{"compound": "IrRh2Al3", "space_group": "Cmmm, orthorhombic", "method": "DFT-PBEsol", "lowest zone-centre optic mode frequency (negative when imaginary) [1/cm]": 120.7, "λ": 0.113, "electron mean free path at 300 K [nm]": 56.83}
{"compound": "LaAg4In2", "space_group": "I4/mmm, tetragonal", "method": "DFT-PBEsol", "lowest zone-centre optic mode frequency (negative when imaginary) [1/cm]": 51.12, "ρ_ab (phonon-limited, 300 K) [μΩ-cm]": 24.51, "300 K lattice-scattering resistivity along c [μΩ-cm]": 17.91, "λ": 0.367, "electron mean free path at 300 K [nm]": 8.256}
{"compound": "V5Ni", "space_group": "P2/m", "system": "+1.5% biaxial strain in the (001) plane, other dimensions held", "method": "PET-OMat-S (machine-learned potential)", "lowest zone-centre optic mode frequency (negative when imaginary) [1/cm]": 141.3}
{"compound": "GePtO4", "space_group": "I41md, tetragonal", "method": "DFT-PBEsol", "lowest zone-centre optic mode frequency (negative when imaginary) [1/cm]": -31.70}
{"compound": "CsMgZnBO3Br2", "space_group": "R3, rhombohedral", "method": "PBE0", "lowest zone-centre optic mode frequency (negative when imaginary) [1/cm]": 33.10}
{"compound": "Bi2S2Te", "space_group": "C2/m", "system": "+1.5% uniaxial strain along [100], other dimensions held", "method": "rVV10", "remark": "doubtful: it relaxed to a cell whose proportions differ from the given one's by over 8%", "lowest zone-centre optic mode frequency (negative when imaginary) [1/cm]": 40.99}
{"compound": "B20 cobalt monosilicide", "method": "vdW-DF2", "lowest zone-centre optic mode frequency (negative when imaginary) [1/cm]": 144.9}
{"compound": "Al3N2P", "space_group": "Imm2", "method": "PET-OMat-S (machine-learned potential)", "lowest zone-centre optic mode frequency (negative when imaginary) [1/cm]": 189.4}
{"compound": "Ta3Li2", "space_group": "I4/mmm", "method": "HISS", "lowest zone-centre optic mode frequency (negative when imaginary) [1/cm]": 93.89}
{"compound": "Ru3Ga", "space_group": "Fm-3m, cubic", "method": "DFT (LDA)", "lowest zone-centre optic mode frequency (negative when imaginary) [1/cm]": 190.5}
{"compound": "Ga2AlPSb2", "space_group": "I-4m2, tetragonal", "method": "DFT-HSE06", "lowest zone-centre optic mode frequency (negative when imaginary) [1/cm]": 53.53}
{"compound": "YHfCu2", "space_group": "P4/mmm, tetragonal", "method": "SevenNet-0 (machine-learned potential)", "lowest zone-centre optic mode frequency (negative when imaginary) [1/cm]": 73.92}
{"compound": "ordered Ga0.75Al0.25P0.5Sb0.5", "space_group": "Cmm2, orthorhombic", "system": "uniaxial strain ε = +4.5% along [001]", "method": "DFT-PBEsol", "lowest zone-centre optic mode frequency (negative when imaginary) [1/cm]": 61.11}
{"compound": "TaMo2N", "space_group": "C2/m, monoclinic", "method": "MACE-MPA-0 (machine-learned potential)", "lowest zone-centre optic mode frequency (negative when imaginary) [1/cm]": 85.08}
{"compound": "3R graphite (carbon)", "system": "uniaxial strain ε = -1% along [11-20]", "method": "GFN1-xTB (tight binding)", "lowest zone-centre optic mode frequency (negative when imaginary) [1/cm]": 759.6}
{"compound": "ZnHfO3", "space_group": "R3c, rhombohedral", "system": "uniaxial strain ε = +1.5% along [1-100]", "method": "DFT-PBEsol", "lowest zone-centre optic mode frequency (negative when imaginary) [1/cm]": 76.22, "mean electronic dielectric constant ε_∞": 4.843, "isotropically averaged refractive index n(λ → ∞)": 2.201}
{"compound": "ordered CsPbICl1.5Br0.5", "space_group": "Amm2, orthorhombic", "system": "under +5.4% shear between [100] and [001]", "method": "DFT-HSE06", "lowest zone-centre optic mode frequency (negative when imaginary) [1/cm]": 11.14}
{"compound": "ordered GeS0.5Se1.5", "space_group": "Cm, monoclinic", "system": "(001) plane strained biaxially by -1.2%", "method": "rVV10", "lowest zone-centre optic mode frequency (negative when imaginary) [1/cm]": 60.61}
{"compound": "delafossite copper indium oxide", "system": "under +1.2% shear between [11-20] and [1-100]", "method": "DFT-HSE06", "lowest zone-centre optic mode frequency (negative when imaginary) [1/cm]": 125.8}
{"compound": "HfMoPt4", "space_group": "Pmmm", "method": "PET-OMat-S (machine-learned potential)", "lowest zone-centre optic mode frequency (negative when imaginary) [1/cm]": 73.68}
{"compound": "NbMoCN", "space_group": "R3m", "system": "at 2.5 GPa", "method": "DFT-HSE06", "lowest zone-centre optic mode frequency (negative when imaginary) [1/cm]": 171.8}
{"compound": "ScIr3", "space_group": "Pm-3m, cubic", "system": "at the lattice parameters of TiIr3", "method": "DFT-r2SCAN", "lowest zone-centre optic mode frequency (negative when imaginary) [1/cm]": 141.5}
{"compound": "ordered Ba0.25Sr0.75Al2", "space_group": "P3m1, trigonal", "method": "DFT-PBEsol", "lowest zone-centre optic mode frequency (negative when imaginary) [1/cm]": 86.02, "ρ_ab (phonon-limited, 300 K) [μΩ-cm]": 29.04, "300 K lattice-scattering resistivity along c [μΩ-cm]": 43.28, "λ": 0.466, "electron mean free path at 300 K [nm]": 5.841}
{"compound": "LiYCl4", "space_group": "C2/m, monoclinic", "system": "uniaxial strain ε = -1% along [010]", "method": "rVV10", "lowest zone-centre optic mode frequency (negative when imaginary) [1/cm]": 67.24}